1. ScRuSbO6 (space group P42nm), at 300 K: r2SCAN meta-GGA median MFP of heat-carrying phonons 91 nm, median group velocity v_g of the heat carriers 3.7 km s⁻¹, median relaxation time of heat-carrying phonons 20 ps
2. GaMnY₃S₇ (space group #173), T = 300 K: r2SCAN meta-GGA median MFP of heat-carrying phonons 37 nm, median group velocity v_g of the heat carriers 2.7 km s⁻¹, median relaxation time of heat-carrying phonons 10 ps
3. VTaO₄ (space group #13), T = 300 K: r2SCAN+U median MFP of heat-carrying phonons 68 nm, median group velocity v_g of the heat carriers 3.0 km s⁻¹, median relaxation time of heat-carrying phonons 18 ps
4. ZnAl₂S₄ (zinc thioaluminate) (space group #82), T = 600 K: r2SCAN meta-GGA median MFP of heat-carrying phonons 78 nm, median group velocity v_g of the heat carriers 3.3 km s⁻¹, median relaxation time of heat-carrying phonons 20 ps
5. ZnCaGe₂O₆ (space group #15), T = 600 K: r2SCAN meta-GGA median MFP of heat-carrying phonons 21 nm, median group velocity v_g of the heat carriers 3.0 km s⁻¹, median relaxation time of heat-carrying phonons 6.6 ps
6. PtCaGeO₆ (space group #163), T = 300 K: r2SCAN meta-GGA median MFP of heat-carrying phonons 35 nm, median group velocity v_g of the heat carriers 2.9 km s⁻¹, median relaxation time of heat-carrying phonons 12 ps
7. AgZnNi2F8 (space group C2/m), at 600 K: r2SCAN+U median MFP of heat-carrying phonons 4.2 nm, median group velocity v_g of the heat carriers 2.4 km s⁻¹, median relaxation time of heat-carrying phonons 1.6 ps
8. Ruddlesden-Popper Fe₂Sr₃O₆, T = 600 K: r2SCAN+U median MFP of heat-carrying phonons 8.7 nm, median group velocity v_g of the heat carriers 3.3 km s⁻¹, median relaxation time of heat-carrying phonons 2.5 ps
9. AlGaSb₂ (space group #115), T = 600 K: r2SCAN+rVV10 median MFP of heat-carrying phonons 430 nm, median group velocity v_g of the heat carriers 2.4 km s⁻¹, median relaxation time of heat-carrying phonons 180 ps
10. Ru₂ZnBa₃O₉ (space group #194), T = 600 K: r2SCAN meta-GGA median MFP of heat-carrying phonons 7.9 nm, median group velocity v_g of the heat carriers 2.6 km s⁻¹, median relaxation time of heat-carrying phonons 3.0 ps
11. MnGaTeO6 (space group C2/c), at 600 K: r2SCAN+U median MFP of heat-carrying phonons 14 nm, median group velocity v_g of the heat carriers 3.4 km s⁻¹, median relaxation time of heat-carrying phonons 4.2 ps
12. CaSc₂O₄ (calcium scandate) (space group #62), T = 600 K: r2SCAN meta-GGA median MFP of heat-carrying phonons 8.5 nm, median group velocity v_g of the heat carriers 4.2 km s⁻¹, median relaxation time of heat-carrying phonons 1.8 ps